{"formula": "ZnGe2(NH3)2(CH3)2SeS3", "sg": "P1, #1", "case": "start: r²SCAN", "xc": "derived from DFT (r2SCAN)", "r²SCAN bandgap before the G₀W₀ correction [eV]": 2.95}
{"formula": "La3Au5Si2", "sg": "P2_1/c, #14", "xc": "r²SCAN", "net magnetic moment μ [μ_B/atom]": 0.0}